Computed values

cubic Au (space group Fm3̄m, no. 225), solute Be atoms / RPBE on r²SCAN geometries (remark: the same calculation in r2SCAN missed its lab check on differences between solutes) / equilibrium activation energy of diffusion by vacancies, from its most stable site 0.31 eV